First-principles data

AlInAg2Pd2Zr2 in P-4m2, indium-site tin, 1 in 4 by DFT (PBEsol) → electronic DOS in a window of about ±0.4 eV centered on the Fermi energy 0.381 states/eV per atom